DFT results

Compound	Space group	Method	Theoretical lowest direct bandgap [eV]
CsCaLaTe3	Cmcm, #63	PBE	1.83